We ran DFT-r2SCAN on Ge3O4 (P42/mbc, tetragonal) (at 300 kelvin) and found that its phonon frequency below which 50% of the heat is carried for a grain size of 100 nm is 66 cm-1 and its phonon frequency below which 90% of the heat is carried for a grain size of 100 nm is 277 cm-1.